cerium-doped HfO2 in the polar Pca2_1 phase, Ce on 12.5% of cation sites, (111) thin film under 0% biaxial strain, one quasirandom Hf28Ce4O64 supercell by GGA-PBEsol (remark: not checked against measurements) → unit-cell dimension a 5.262 Å, lattice constant b 5.076 Å, cell length c 5.108 Å
freestanding HfO2 membrane with (001) faces and 2 cation layers, derived from the polar oIII polymorph (Pca2_1), polarization along c, 1 OH⁻ adsorbed on the positive surface and 1 H⁺ on the negative surface per 26 Å² cell by PBEsol on r2SCAN+rVV10 geometries (remark: not checked against measurements) → specific surface energy (mean of both faces, relative to the crystal and free H2O at 0 K) 1.15 J/m2, energy measured from the monoclinic (P21/c) bulk and a reservoir of free H2O at 0 K 1000.1 meV per cation, relative energy of the parent bulk polymorph, referenced to bulk monoclinic P21/c 60.0 meV per cation
Pt_4 cluster on 1L-WSe2, lowest-lying isomer found, unreacted with the support by GGA-PBEsol (remark: the same calculation in r2SCAN+rVV10 missed its lab check) → island binding energy per atom with respect to well-separated adatoms (> 0 if bound) 0.92 eV, reaction energy for cluster(N) → cluster(N−1) + isolated adatom, all adsorbed 1.93 eV, per-atom energy with the bulk metal as zero 2.31 eV, ΔE of fission into supported clusters of size 2 and 2 3.17 eV
formation of NH3 and SiF(NH2)3 from HF and Si(NH2)4 in aqueous solution, 1 M undissociated species in pure water, implicit solvent only by ωB97M-V/SMD//B3LYP-D4 (remark: checked against only a few measurements; the continuum hydrates HF too weakly) → G(products) − G(reactants) at 25 °C -97.4 kJ/mol, electronic reaction energy -91.0 kJ/mol
MoOCl4* → MoOCl3* + Cl* on Mo(110) precovered with 5.3 O/nm², in-plane cell area 1.12 nm² by r2SCAN+rVV10//rev-vdW-DF2 (remark: the same calculation in rev-vdW-DF2 missed its lab check on clean surfaces' barriers; it may split as it lands; the layer rearranges into a higher form than its reference, and a lower one may exist) → Ea of the reverse step, with the products adsorbed apart as the reference 0.95 eV
a-In–Ga–Zn–O with cation ratio In:Ga:Zn = 1:3:2, O atom (bonded to 2 Ga and 1 Zn; 2.50 Å from the defect) at an O vacancy holding one H (charge -1; as H on metal; the missing O was bonded to 2 In, 1 Ga and 1 Zn; nearest metals In at 2.0 Å, In at 2.2 Å, Ga at 2.2 Å, Zn at 2.3 Å and Ga at 3.5 Å) by r²SCAN (remark: not checked against measurements; a learned potential made the glass; metals trap two of the electrons, and in HSE06 such forms are almost never as stable as charge +1; without the cell's charged background, about 0.2 eV higher per unit of positive charge; with the core hole its sign may differ) → O 1s binding energy shift in the initial-state approximation, relative to the O mean in the pristine film -0.15 eV, initial-state ΔBE(O 1s) vs. the same atom without the defect 0.17 eV
amorphous SiO2 with one OH group to six Si (modelled as Si36O75H6), one Xe atom, at one cell's lowest site, centred 2.97 Å from the nearest atom of the undisturbed glass, closest contact Xe to O 3.22 Å, at rest by r2SCAN+rVV10 (remark: the glass is a bond-switching model) → atoms-in-molecules (AIM) charge on xenon 0.05 e, displacement of the most displaced atom of the amorphous host 0.28 Å, energy cost of deforming the glass 0.09 eV
a-InZnO (In:Zn = 1:3), O atom (bonded to 3 In and 1 Zn at 2.12 to 2.19 Å), melt-quench model no. 4, without defects by LAK on r2SCAN geometries (remark: such values missed their lab check; a learned potential made the glass) → C_Q (e²qQ/h) of ¹⁷O 3.76 MHz
HfZrO4 (space group Pc), Va_O–H_i complex, atomically ordered alloy, global-minimum geometry for each charge state q by r²SCAN (remark: not checked against measurements) → defect relaxation volume in charge state -1 at EF = E_VBM 0.8 Å³, relaxation volume of the defect with charge -1, electron chemical potential at the CBM -1.3 Å³, rate of change of the formation energy with equibiaxial tensile strain in (001), charge -1, Fermi level at the top of the valence band -49 meV/%, formation energy change per unit tensile strain under [100] uniaxial stress, q = -1, EF at the valence band maximum 6 meV/%
gas-phase dissociative ionization e⁻ + IrMe(CO)2 → IrMe(CO) + CO⁺ + 2 e⁻ by ωB97M-V//ωB97X-D3(BJ) (remark: not checked against measurements) → reaction threshold energy from thermochemistry at 0 K 16.18 eV
α-AlF3 (01-12) surface with one additional AlF3 unit on it, reaction Al* + 3 F* + 2 CH3SH(g) → AlF(SCH3)2(g) + 2 HF(g) at the added Al atom (originally bonded to 5 F), surface area of 1.92 nm² per cell by r2SCAN+rVV10 (remark: this method missed its lab check on which materials etch) → overall energy of reaction per atom etched 5.00 eV
a-In–Ga–Zn–O with cation ratio In:Ga:Zn = 2:3:1, O atom (of a hydroxyl; neighbours Ga at 2.02 Å (which has 5 O), Ga at 2.06 Å (5 O), Zn at 2.06 Å (5 O); H at 0.985 Å; 0.98 Å from the defect) at interstitial H (charge +1; as a hydroxyl; nearest metals Ga at 2.6 Å, Zn at 2.6 Å, Ga at 2.6 Å, Ga at 2.9 Å and Ga at 3.3 Å) by LAK ΔSCF on r2SCAN geometries (remark: a learned potential made the glass; without the cell's charged background, about 0.2 eV higher per unit of positive charge) → oxygen 1s core-level binding energy minus its mean value in the film without defects 1.65 eV
oxidation of the Si-Si bond in the silicon cluster model Si(OH)3-SiH3 by H2O2 in aqueous solution, reactants plus 2 explicit H2O, etchant conc. 1 M, multistep oxidative route by r2SCAN-D4/SMD//B3LYP-D4 (remark: this method missed its lab check) → ΔGRC relative to isolated reactants (T = 25 °C) 13.6 kJ/mol, Gibbs free energy of the first intermediate (adduct) relative to the separated reactants at 25 °C 62.4 kJ/mol, ΔG(IM2) relative to isolated reactants (adduct, T = 25 °C) 47.5 kJ/mol, Gibbs energy of the third transition state relative to the separated reactants (Si-O forms, Si-Si breaks, O-O breaks and H transfer, 25 °C) 46.3 kJ/mol, free energy of the product complex with respect to the isolated reactants at 25 °C -532.0 kJ/mol
non-crystalline Ga2O3, Ga atom (bonded to 4 O at 1.82 to 1.91 Å), melt-quench model no. 1, without defects by LAK on r2SCAN geometries (remark: such values missed their lab check; a learned potential made the glass) → NQCC C_Q for Ga-71 14.4 MHz
TiCl2* -> TiCl* + Cl* on γ-TiAl(110) with Al termination by RPBE//rev-vdW-DF2 (remark: this method puts whole depositions too far uphill; may include the slab's own magnetism) → ΔrE for separately adsorbed species 0.68 eV
otherwise H-passivated Si(001)-2×1 surface, reaction SiH2* → Si* + H2(g) (elimination from an adsorbed fragment; the group's H leaves with one of its own H atoms) bridging the two atoms of one dimer (Si and Si), A = 2.36 nm² per surface cell by transition-state theory on rev-vdW-DF2//r2SCAN+rVV10 (remark: not checked against measurements; a higher saddle may lie on the way) → log10 of the rate coefficient for crossing the barrier, in s⁻¹, at 400 °C 1.3, log10 of the rate coefficient for crossing the barrier, in s⁻¹, at 600 °C 4.3, log10 of the rate coefficient for crossing the barrier, in s⁻¹, at 800 °C 6.1, log10 of the rate coefficient for crossing the barrier, in s⁻¹, at 1000 °C 7.4
SiCl3OH on the Si-terminated (110) surface of Mo5Si3 by optB88-vdW//rev-vdW-DF2 (remark: the same calculation in rev-vdW-DF2 missed its lab check on binding energies) → free energy of adsorption with harmonic vibrational contributions at 200 °C and 10 Pa 0.68 eV, free energy of adsorption with harmonic vibrational contributions at 300 °C and 10 Pa 0.93 eV, free energy of adsorption with harmonic vibrational contributions at 400 °C and 10 Pa 1.18 eV
reaction FeH2(CO)2(g) + e⁻ → FeH2(CO)⁺(g, rearranged) + CO(g) + 2e⁻ by CCSD(T)//ωB97X-D3(BJ) (remark: not checked against measurements; some of this molecule's thresholds have a large triples correction) → reaction threshold energy from thermochemistry at 0 K 8.03 eV
bare TiO2(101) (anatase), reaction SiMe3(NMe2) → SiMe3* + NMe2* (dissociative adsorption), A = 1.16 nm² per surface cell by r2SCAN+rVV10 (remark: not checked against measurements) → adsorption energy prior to reaction, negative for binding -1.25 eV, energy of reaction, from isolated reactants to product -1.32 eV
gas-phase reaction In(OMe)3 + H2O → In(OH)(OMe)2 + MeOH by CCSD(T)//PBE0-D3(BJ) (remark: not checked against measurements; the saddle lies below the separated products; the reactants first form a complex; the barrier from the reactants' complex may be much higher) → apparent enthalpy barrier of the single step at 298 K, relative to infinitely separated reactants -52.8 kJ/mol
Cu (space group Fm-3m), randomly placed interstitial C atoms, 5.8 per 100 lattice sites by GGA-PBEsol → typical C–C nearest-neighbor distance 3.38 Å, typical distance d(C–Cu) to the closest Cu atom 1.88 Å, typical Cu–Cu nearest-neighbor distance 2.49 Å
gaseous InMe(nBu), name: butyl(methyl)indium by ωB97M-V//ωB97X-D3(BJ) → In 5p character of the orbital vacated on vertical ionization 41 %, In 5s character of the orbital vacated on vertical ionization 24 %, C 2p character of the orbital vacated on vertical ionization 21 %, H 1s character of the orbital vacated on vertical ionization 4 %, share of the vertical-ionization hole orbital not accounted for by the isolated atoms' occupied shells 6 %, root-mean-square orbital radius r_rms of the electron removed by vertical ionization 2.0 Å
Ca2Cu6P5 (space group I4/mmm), relaxed using the r2SCAN functional by LAK → Sharvin conductance per unit area through the (001) plane 0.152 ×10¹⁵ S/m², Sharvin conductance per unit area through the (100) plane 0.246 ×10¹⁵ S/m², Sharvin conductance per unit area through the (110) plane 0.241 ×10¹⁵ S/m², Sharvin conductance per unit area through the (101) plane 0.245 ×10¹⁵ S/m², Sharvin conductance per unit area through the (111) plane 0.240 ×10¹⁵ S/m²
hydroxylated m-ZrO2(-111) surface (4.5 bridging OH/nm²), reaction O-H* + HfCpCl3 → O-Hf(C5H5)Cl2* + HCl (HfCpCl3 = trichloro(cyclopentadienyl)hafnium), supercell area 1.33 nm², p_gas = 10 Pa by transition-state theory on HSE06-D3(BJ)//r2SCAN+rVV10 (remark: r2SCAN+rVV10 missed its lab check on sticking probabilities; a higher saddle may lie on the way; an unconfirmed saddle; an upper limit; includes a rearrangement of the surface; with estimated vibrations) → log10 of the first-order rate constant for reaction of the adsorbed species, in s⁻¹, at 250 °C -3.6